CuCo3O4 (copper cobalt oxide) (I4/mcm) by r2SCAN+U → calculated density 6.53 g/cc, formation energy ΔEcp relative to the most competing phases 47 meV atom⁻¹
CsI2Cl5 (P2_1/m) by r2SCAN+rVV10 → calculated density 3.60 g/cc, energy of cohesion 2.15 eV/atom
CdMnVO5 (cadmium manganese vanadium oxide) (Pbam) by r²SCAN → calculated density 5.50 g/cc, formation energy ΔEcp relative to the most competing phases 34 meV atom⁻¹, energy of cohesion 5.00 eV/atom
CdSc2O4 (cadmium scandium oxide) (Pnma) by r²SCAN → calculated density 5.39 g/cc, formation energy ΔEcp relative to the most competing phases 60 meV atom⁻¹
intermetallic CaBi2 (I4_1/amd) by r2SCAN+rVV10 → calculated density 8.28 g/cc, formation energy ΔEcp relative to the most competing phases 12 meV atom⁻¹, energy of cohesion 3.05 eV/atom, Fermi-level density of states 0.29 per eV per atom
monoclinic InGaO3 (C2/m) by r²SCAN → calculated density 6.25 g/cc, formation energy ΔEcp relative to the most competing phases 0 meV atom⁻¹, energy of cohesion 4.69 eV/atom
Hf2SiSe (P6_3/mmc) by PBEsol → calculated density 10.03 g/cc, formation energy ΔEcp relative to the most competing phases 293 meV atom⁻¹, Fermi-level density of states 0.39 per eV per atom
intermetallic Ag3CdIn4 (P1) by r2SCAN+rVV10 → calculated density 8.51 g/cc, formation energy ΔEcp relative to the most competing phases 53 meV atom⁻¹, energy of cohesion 2.67 eV/atom, Fermi-level density of states 0.29 per eV per atom
Sr3LaAgMn2O9 (Cc) by r2SCAN+U → calculated density 5.98 g/cc, formation energy ΔEcp relative to the most competing phases 54 meV atom⁻¹, Fermi-level density of states 0.17 per eV per atom
Hg6CdAs4Br6 (Pa-3) by r2SCAN+rVV10 → calculated density 7.29 g/cc, formation energy ΔEcp relative to the most competing phases -22 meV atom⁻¹, energy of cohesion 2.04 eV/atom
BiTe (bismuth telluride) (R-3m) by r2SCAN+rVV10 → calculated density 8.44 g/cc, formation energy ΔEcp relative to the most competing phases 235 meV atom⁻¹, energy of cohesion 2.52 eV/atom, Fermi-level density of states 0.61 per eV per atom; vs expt.: BiTe (tsumoite, P-3m1): density = 8.16 g/cm³ (natural mineral, directly measured)
BiVO4 (Pbcn) by r2SCAN+U → calculated density 6.74 g/cc, formation energy ΔEcp relative to the most competing phases 8 meV atom⁻¹; vs expt.: density = 6.69 g/cm³ (pucherite)